{"formula": "Sr2SiO4", "sg": "Fddd", "case": "(001) surface, 6.4 Å film", "xc": "r2SCAN+D4", "electron affinity χ [eV]": 2.04}